Calculated properties

Q: What does vdW-DF2 give for RuO₄ on p(2×2)-O/Ru(0001), 0.25 ML O in hcp hollows (adsorbed without dissociation, 0.99/nm²) (remark: not checked against measurements; partly dissociated, with a bond stretched by over 18%; at best metastable, as a reacted form is lower in r2SCAN+rVV10)?
A: The Ead (negative values indicate attraction to the surface) is -2.46 eV.

Q: What does RPBE-D3//r2SCAN+rVV10 give for C₂H₄ on fluorinated monoclinic HfO₂(1̄11) with 18.3 F/nm² (adsorbed without dissociation, 0.76/nm²) (remark: not checked against measurements; the surface is metastable, as it has a lower form)?
A: The Ead (negative values indicate attraction to the surface) is -0.29 eV.

Task: estimate the ωB97M-V//r2SCAN+rVV10 result for trimethyl(pyrrolidino)silane adsorbed on amorphous SiO2 with 4.1 F per nm² (adsorbed without dissociation, 0.69/nm²) (remark: not checked against measurements; one small patch, and a learned potential made the glass; the surface is metastable, as it has a lower form).
Answer: Ead (negative values indicate attraction to the surface) -0.76 eV

Task: estimate the r2SCAN+rVV10 result for SiH2(NEt2)2 adsorbed on bare TiN(100) (adsorbed without dissociation, 0.56/nm²) (remark: this method missed its lab check).
Answer: Ead (negative values indicate attraction to the surface) -2.63 eV

Q: What does r2SCAN+rVV10 give for AlEt3 adsorbed on Si(100)-(2×1), with one H on each dimer atom (coverage 0.85 per nm², intact) (remark: not checked against measurements; counts from the monomer, though the vapour can be largely dimers)?
A: The Ead (negative values indicate attraction to the surface) is -0.68 eV.

Q: What does r2SCAN+rVV10//rev-vdW-DF2 give for the Si₂Cl₆ adsorbate on the Si/Ti-terminated Ti₅Si₃(0001) facet (remark: the same calculation in rev-vdW-DF2 missed its lab check; run without spin, with rev-vdW-DF2's change with spin added; the program warned about an electronic state; some starts fell apart, so it may be short-lived)?
A: The adsorption energy, with more negative values meaning stronger binding is -1.15 eV and the E_f [HCl(g)/SiH₄(g)/H₂(g) reference] is -6.07 eV.

Q: What does rev-vdW-DF2 give for PH3 adsorbed on Si-terminated CoSi2(111) (remark: this method missed its lab check)?
A: The adsorption energy, with more negative values meaning stronger binding is -1.26 eV.

Task: estimate the rev-vdW-DF2//r2SCAN+rVV10 result for SiHMe3 adsorbed on amorphous Al2O3 with 7.2 OH per nm² (adsorbed without dissociation, 0.90/nm²) (remark: not checked against measurements; one small patch, and a learned potential made the glass; the surface is metastable, as it has a lower form).
Answer: Ead (negative values indicate attraction to the surface) -0.50 eV

Q: What does RPBE//rev-vdW-DF2 give for SiF₄ adsorbed on Mo(321) with an Si precoverage of 16.2 nm⁻² (periodic surface cell of 1.11 square nanometres) (remark: the same calculation in rev-vdW-DF2 missed its lab check on clean surfaces)?
A: The adsorption energy, with more negative values meaning stronger binding is 0.12 eV and the adsorption energy difference from the bare surface (positive if weaker) is -0.01 eV.

Task: estimate the r2SCAN+rVV10 result for adsorbed O atom on the bare (111) surface of platinum (adsorbate density 0.94 nm^-2) (remark: this method missed its lab check; the program warned about an electronic state).
Answer: Ead (negative values indicate attraction to the surface) -4.21 eV and adsorption energy using one-half the total energy of free O₂ as the zero -1.38 eV

Q: What does ωB97M-V//r2SCAN+rVV10 give for C₂H₄ adsorbed on hydroxylated monoclinic ZrO₂(1̄11) with 4.5 × 10¹⁴ bridging OH per cm² (adsorbed without dissociation, 0.75/nm²) (remark: not checked against measurements)?
A: The Ead (negative values indicate attraction to the surface) is -0.60 eV.

Task: estimate the rev-vdW-DF2//r2SCAN+rVV10 result for (2,4-dimethylpentadienyl)(ethylcyclopentadienyl)ruthenium adsorbed on hydroxylated anatase TiO2(001), with 4.7 terminal OH per nm² (adsorbed without dissociation, 0.78/nm²) (remark: not checked against measurements; the real surface's reconstruction is left out).
Answer: Ead (negative values indicate attraction to the surface) -1.00 eV

Task: estimate the RPA@PBEsol//r2SCAN+rVV10 result for adsorbed O atom on the bare (100) surface of copper (adsorbate density 0.99 nm^-2).
Answer: Ead (negative values indicate attraction to the surface) -4.64 eV

Task: estimate the rev-vdW-DF2 result for CH₂CCH₂ adsorbate on Ni-terminated δ-Ni₂Si(100) (lattice axes b < a < c) (remark: this method missed its lab check).
Answer: adsorption energy, with more negative values meaning stronger binding -1.75 eV and formation energy with CH₄(g) and H₂(g) as reference states 2.95 eV

Q: What does RPBE-D3//r2SCAN+rVV10 give for HBr adsorbed on a β-Si₃N₄(0001) surface terminated with 6.0 NH₂ nm⁻² and 6.0 NH nm⁻² (adsorbed without dissociation, 0.67/nm²) (remark: not checked against measurements; at best metastable, as a reacted form is lower in r2SCAN+rVV10)?
A: The Ead (negative values indicate attraction to the surface) is -0.20 eV.

Q: What does RPA@PBEsol//r2SCAN+rVV10 give for HF/C54-TiSi₂(001), clean surface (adsorbed without dissociation, 0.64/nm²) (remark: not checked against measurements; the thin slab distorts; the surface is metastable, as it has a lower form)?
A: The Ead (negative values indicate attraction to the surface) is -0.42 eV.

Q: What does RPBE-D3//r2SCAN+rVV10 give for AlMe2(OiPr) adsorbed on 4H-SiC(0001), with one OH on each top Si atom (adsorbed without dissociation, 1.02/nm²) (remark: not checked against measurements; an idealized termination; counts from the monomer, though the vapour can be largely dimers)?
A: The Ead (negative values indicate attraction to the surface) is -1.12 eV.

Q: What does RPBE//rev-vdW-DF2 give for BF₃/W(110) (remark: the same calculation in rev-vdW-DF2 missed its lab check)?
A: The adsorption energy, with more negative values meaning stronger binding is 0.07 eV and the E_f [HF(g)/BH₃(g)/H₂(g) reference] is -3.73 eV.

Q: What does RPBE//rev-vdW-DF2 give for Al(C2H5)3 adsorbed on Al-terminated θ-CuAl2(001) precovered with 1.1 dmap per nm² (1.83 nm² cell, dmap: 1-dimethylamino-2-propoxide) (remark: the same calculation in rev-vdW-DF2 missed its lab check on clean surfaces; it may split as it lands)?
A: The adsorption energy, with more negative values meaning stronger binding is 0.08 eV.

Task: estimate the RPBE-D3//r2SCAN+rVV10 result for the fluorine adatom on GaN(101̄0) functionalized with one OH group at each top-layer gallium and one hydrogen atom at each top-layer nitrogen (adsorbate density 1.01 nm^-2) (remark: not checked against measurements; a bond of the surface opens).
Answer: Ead (negative values indicate attraction to the surface) -1.67 eV and adsorption energy using one-half the total energy of free F₂ as the zero -0.69 eV

Task: estimate the optB88-vdW//rev-vdW-DF2 result for SiBr₂Cl₂ on tetragonal WSi₂(112) with Si termination (remark: the same calculation in rev-vdW-DF2 missed its lab check).
Answer: adsorption energy, with more negative values meaning stronger binding -0.60 eV and E_form using HCl, SiH₄, HBr and H₂ gases as references -3.76 eV